First-principles data

Q: What does transition-state theory on r2SCAN+rVV10 give for the reaction Mo(cht)(CO)3 → Mo(cht)(CO)2* + CO (Mo(cht)(CO)3 = tricarbonyl(cycloheptatriene)molybdenum) at a full inhibitor layer of acetic acid (bound by AcOH + OH* → C2H3O2* + H2O; 3.4 per nm²), less one molecule per cell, on a-SiO<sub>2</sub> (4.1 OH/nm²) (supercell area 1.45 nm², p<sub>gas</sub> = 10 Pa) (remark: not checked against measurements; from a constrained structure, not a true saddle; one patch of a glass that a learned potential made; the slab has a lower form; with estimated vibrations)?
A: The log10 of the net rate per site in s⁻¹, ignoring competing reactions (150 °C) is -18.6, the log10 of the net rate per site in s⁻¹, ignoring competing reactions (250 °C) is -15.3 and the log10 of the net rate per site in s⁻¹, ignoring competing reactions (350 °C) is -13.0.

Task: estimate the transition-state theory on optB88-vdW//r2SCAN+rVV10 result for the reaction Ru(tmm)(CO)3 → Ru(tmm)(CO)2* + CO (Ru(tmm)(CO)3 = tricarbonyl(trimethylenemethane)ruthenium) at a full inhibitor layer of 1,2,4-triazole (bound by triazole + NH2* → C2H2N3* + NH3; 3.4 per nm²), less one molecule per cell, on amorphous Si<sub>3</sub>N<sub>4</sub> with surface densities of 4.3 NH<sub>2</sub> and 4.3 NH per nm² (supercell area 1.16 nm², p<sub>gas</sub> = 10 Pa) (remark: not checked against measurements; its edge-sharing tetrahedra may be unusually reactive; one patch of a glass that a learned potential made; the slab has a lower form; with estimated vibrations).
Answer: log10 of the net rate per site in s⁻¹, ignoring competing reactions (150 °C) -12.2, log10 of the net rate per site in s⁻¹, ignoring competing reactions (250 °C) -9.9 and log10 of the net rate per site in s⁻¹, ignoring competing reactions (350 °C) -8.4